Calculated properties

crystal, case, functional, remark, Maxwellian electron-impact ionization rate coefficient at T_e = 2 eV [m³/s], Maxwellian electron-impact ionization rate coefficient at T_e = 3 eV [m³/s], Maxwellian electron-impact ionization rate coefficient at T_e = 5 eV [m³/s], Maxwellian electron-impact ionization rate coefficient at T_e = 10 eV [m³/s]
gaseous CBrI2, name: bromodiiodomethyl radical, binary-encounter-Bethe (BEB) theory on G0W0 levels//ωB97X-D3(BJ), not checked against measurements, 9.4e-16, 6.4e-15, 3.5e-14, 1.5e-13